First-principles data

Sn2SeSTe2 (space group Pm, No. 6) by HSEsol (remark: doubtful: it includes the strain energy of another functional's geometry) => energy of mixing from SnSTe and SnSeTe in the P21/m structure 1.767 meV/atom